compound & symmetry & case & method & result & experimental value \\
\hline
HfMoCN & R3m & - & DFT-PBEsol & density of states within about 0.2 eV of the Fermi level 0.374 states/eV per atom; mean Fermi velocity 5.222 10⁵ m/s & - \\
Mn2FeAl3 & P4/mmm & - & SevenNet-l3i5 (machine-learned potential) & energy of formation -0.34 eV/atom & - \\
zinc silicate & I$\bar{4}$2d & at 7.5 GPa & PBEsol+D3 & calculated band gap 2.93 eV & Zn2SiO4 (willemite, R-3) at ambient pressure: band gap 5.4 eV \\
FrRbK2Cl4 & P2/m & - & DFT-PBEsol & bulk modulus 17 GPa & - \\
VBAsO & P4/nmm & - & DFT-r2SCAN & net moment 0.67 μB/atom & - \\
HgZn3Te4 & I-42m & - & DFT-PBEsol & lowest optical phonon at the zone centre (negative if imaginary) 37.27 cm⁻¹ & - \\
Zr$_{2}$Ir$_{2}$Al$_{3}$Ga & Cm & +3% biaxial strain in the (010) plane, other dimensions held & DFT-PBEsol & density of states within about 0.2 eV of the Fermi level 0.473 states/eV per atom; energy relative to the unstrained cell 28.11 meV/atom; mean in-plane stress, positive in tension 8.458 GPa & - \\
CrAg$_{4}$ & P$\bar{1}$ & - & PET-OMat-S (machine-learned potential) & shear modulus (Hill average) 29.00 GPa; Young's modulus (Hill average) 77.51 GPa; highest zone-centre vibration of the computed cell 180.1 cm⁻¹; Poisson's ratio (Hill average) 0.337; longitudinal speed of sound in a polycrystal 3.576 km/s; transverse speed of sound in a polycrystal 1.776 km/s & - \\
PtNi$_{8}$ & I4/mmm & no spin & DFT-r2SCAN & density of states within about 0.4 eV of the Fermi level 2.152 states/eV per atom; energy relative to the ferromagnetic start 124.2 meV per Ni atom & - \\
SiH$_{2}$Br$_{2}$ & C2/c & - & HISS & mean electron mass 0.77 m_e & - \\
TaW$_{3}$Mo$_{4}$Ru$_{4}$Pt$_{4}$ & Immm & -4.5% biaxial strain in the (001) plane, other dimensions held & DFT-r2SCAN & calculated band gap 0.00 eV & - \\
GaBSi$_{4}$Sb$_{2}$ & I$\bar{4}$ & - & PET-MAD-S 1.6 (machine-learned potential) & bulk modulus 80 GPa & - \\